DFT results

We ran GW (G₀W₀@PBEsol) on La2Ti2O7 (C2/m, #12) and found that its calculated maximum gap around the Fermi energy is 6.005 eV and its calculated energy gap between occupied and unoccupied states is 6.005 eV. In the lab, La2Ti2O7 (P21) shows an optical gap of 4.0 eV.
We ran GAM on a KZnP(11-20) slab (P63/mmc, #194) (thickness t = 6.1 Å) and found that its calculated band gap is 1.05 eV.